Relaxed structures from a DFT study of a 4-layer stack of GaS in AbbA CaaC BccB CbbC stacking; sites lettered from the bottom, anions in capitals

They can include metastable forms, forms that only their symmetry keeps from distorting, and reference structures, such as a clean host or a free molecule. Many lattices were held, and may come from another functional.

A free-standing sheet (8 Ga and 8 S atoms), relaxed in r2SCAN+rVV10:
16
Lattice="3.0972 -1.7882 0 3.0972 1.7882 0 0 0 42" pbc="T T F"
S 0 0 7.04
Ga 2.065 0 8.117
Ga 2.065 0 10.555
S 0 0 11.63
S 4.13 0 14.816
Ga 0 0 15.892
Ga 0 0 18.329
S 4.13 0 19.404
S 2.065 0 22.585
Ga 4.13 0 23.66
Ga 4.13 0 26.097
S 2.065 0 27.173
S 4.13 0 30.381
Ga 2.065 0 31.456
Ga 2.065 0 33.894
S 4.13 0 34.971

A free-standing sheet (8 Ga and 8 S atoms), relaxed in rev-vdW-DF2:
16
Lattice="3.1181 -1.8002 0 3.1181 1.8002 0 0 0 43" pbc="T T F"
S 0 0 7.521
Ga 2.079 0 8.614
Ga 2.079 0 11.067
S 0 0 12.161
S 4.157 0 15.289
Ga 0 0 16.383
Ga 0 0 18.837
S 4.157 0 19.93
S 2.079 0 23.053
Ga 4.157 0 24.146
Ga 4.157 0 26.6
S 2.079 0 27.694
S 4.157 0 30.856
Ga 2.079 0 31.95
Ga 2.079 0 34.404
S 4.157 0 35.497

A free-standing sheet (8 Ga and 8 S atoms), relaxed in optB86b-vdW:
16
Lattice="3.1107 -1.796 0 3.1107 1.796 0 0 0 43" pbc="T T F"
S 0 0 7.511
Ga 2.074 0 8.607
Ga 2.074 0 11.056
S 0 0 12.153
S 4.148 0 15.29
Ga 0 0 16.386
Ga 0 0 18.836
S 4.148 0 19.932
S 2.074 0 23.056
Ga 4.148 0 24.153
Ga 4.148 0 26.602
S 2.074 0 27.698
S 4.148 0 30.859
Ga 2.074 0 31.956
Ga 2.074 0 34.405
S 4.148 0 35.501

A free-standing sheet (8 Ga and 8 S atoms), relaxed in LDA:
16
Lattice="3.059 -1.7661 0 3.059 1.7661 0 0 0 42" pbc="T T F"
S 0 0 7.316
Ga 2.039 0 8.399
Ga 2.039 0 10.808
S 0 0 11.892
S 4.079 0 14.905
Ga 0 0 15.989
Ga 0 0 18.399
S 4.079 0 19.482
S 2.039 0 22.494
Ga 4.079 0 23.578
Ga 4.079 0 25.988
S 2.039 0 27.072
S 4.079 0 30.131
Ga 2.039 0 31.215
Ga 2.039 0 33.624
S 4.079 0 34.707
